Task: estimate the PBEsol result for a neutral Hf vacancy (site 2 of 2) in Hf4VC5 [I4/mmm] (50-atom cell, from the pure elements).
Answer: formation enthalpy 8.7 eV

Q: What does SOGGA give for a neutral missing Ni atom (VNi) (site 5 of 5) in MnNi14Sn [P4/mmm] (32-site supercell, all Δμ = 0 relative to the elemental phases) (remark: doubtful: it includes the strain energy of another functional's geometry)?
A: The formation enthalpy is 1.7 eV.